According to hybrid DFT (HSE06), a two-dimensional (2D) nanosheet of ZrTiSe<sub>2</sub>Te<sub>2</sub> (strained +0.75% along both in-plane axes) (remark: doubtful) has a work function φ of 4.9 eV.
According to DFT (PBE), trigonal GaVCGe (P3m1, trigonal) (1.5 GPa) has a near-Fermi-level density of states (DOS, window half-width ≈ 0.2 eV) of 0.609 states/eV per atom, a near-E<sub>F</sub> spin polarization of -21.94 % and a maximum atom-resolved spin moment of 1.425 μ_B.